Calculated properties

Ti2AgCu3 (P3m1), (11-20) surface, 6.7 Å film by vdW-DF2 → work function φ 4.37 eV
Ag, (311) slab, thickness ≈ 10 Å by DFT-PBEsol → work function φ 4.29 eV